| crystal | case | functional | remark | A_iso(¹¹⁵In) [MHz] | ¹¹⁵In hyperfine interaction along the principal axis of weakest coupling [MHz] | principal hyperfine parameter A_ii of ¹¹⁵In (second largest in magnitude) [MHz] | ¹¹⁵In HFCC (largest-magnitude principal component) [MHz] |
|---|---|---|---|---|---|---|---|
| a-InGaZnO4 obtained at a quenching rate of 3 K ps⁻¹ | In atom (neighbours O at 2.07, 2.11, 2.12, 2.16 and 2.19 Å; nearest metal Zn at 2.97 Å; 4.34 Å from the defect) at an O vacancy (charge +1; the missing O was bonded to 1 In, 1 Ga and 2 Zn; nearest metals Ga at 1.6 Å, In at 2.1 Å, Zn at 2.5 Å, Zn at 2.5 Å and Zn at 3.7 Å) | LAK on r2SCAN geometries | not checked against measurements; a learned potential made the glass; the isotropic part lacks core polarization; this form is never the stable one in HSE06 | 85.0 | 81.0 | 82.0 | 91.0 |